According to PET-OMat-S (machine-learned potential), rhombohedral Ga₄AlN₂As₃ (space group R3m, No. 160) ((0001) in-plane biaxial strain of +1%) has a strain energy Es of 1.717 meV per atom and an average of the two in-plane principal stresses (tension taken as positive) of 1.451 GPa.

According to DFT-LDA, monoclinic Mg₄TaNbN₆ (space group C2, No. 5) has a harmonic mean of the directional hole effective masses of 0.634 m_e and an E_mix (ref. Mg₂TaN₃ and Mg₂NbN₃, both C2/c) of 0.146 meV per atom.

According to DFT (PBEsol), VRuNiAu (space group Pmmm) (on the lattice of VRuPtAu) has a density of states N(E) averaged over approximately EF ± 0.2 eV of 0.877 states/eV per atom, a mean magnitude of the group velocity on the Fermi surface of 2.366 10⁵ m/s, a spin polarisation in the vicinity of the Fermi level of 53.49 % and a maximum local spin moment of 0.647 μB.

According to DFT (PBEsol), HgGaAlTe2Se2 (space group C2) has a mean atomic volume of 28.5 A^3/atom.

At the hybrid DFT (HSE06) level, tetragonal HfZrTa₂V₄Ge₄ (space group I4mm, No. 107) shows a heat of formation of -0.66 eV per atom.

At the PET-OMat-S (machine-learned potential) level, hexagonal SrPt₂Al₉ (space group P6/mmm, No. 191) shows a B0 of 83 GPa.

At the BLYP level, BaSiN2 (space group I-42d) (+0.8% biaxial strain in the (110) plane) shows a strain energy Es of 0.856 meV per atom and an average of the two in-plane principal stresses (tension taken as positive) of 1.105 GPa.

At the MS-B86bl level, monoclinic RhCuTe₄ (space group P2/m, No. 10) (uniaxially strained by +1.6% along [100]) shows a density of states N(E) averaged over approximately EF ± 0.2 eV of 0.319 states/eV per atom.

At the DFT (r2SCAN) level, trigonal BaSr₂TiSn₂O₉ (space group P3m1, No. 156) (remark: doubtful) shows a harmonic mean of the directional hole effective masses of 1.109 m_e.

At the DFT (r2SCAN) level, monoclinic Sb₂SO₆ (space group C2/c, No. 15) ((010) plane strained biaxially by -2.25%, remaining dimensions unchanged) shows a mean nearest-neighbour distance of 1.702 Å, a smallest first-neighbour distance of antimony of 1.981 Å and a longest Sb bond length in the first coordination shell of 2.172 Å.

According to hybrid DFT (HSE06), tetragonal BaMgAsBr (space group P4/nmm, No. 129) has a Debye temperature ΘD from the average sound velocity of 207.0 K.

At the r2SCAN+D3(BJ)-ATM level, rhombohedral CdSiF₆ (space group R3̄, No. 148) (remark: without LO-TO splitting) shows a highest-frequency Γ mode without LO–TO splitting of 715 cm^-1.

According to PET-OMAD-S (machine-learned potential), trigonal Mg₂Hg₄STe₅ (space group P3m1, No. 156) has a lowest optical-branch frequency at the BZ center (negative for an imaginary mode) of 10.39 cm^-1.

According to hybrid DFT (HSE06), Ta2VCo (space group Immm) has a computed band gap of 0.00 eV.

According to hybrid DFT (HSE06), Rb2ZnSnTe4 (space group I-42m) has a lowest optical-branch frequency at the BZ center (negative for an imaginary mode) of 45.55 cm^-1.

At the GFN1-xTB (tight binding) level, monoclinic In₄Al₂NP₅ (space group Pm, No. 6) shows a Debye temperature ΘD from the average sound velocity of 300.6 K.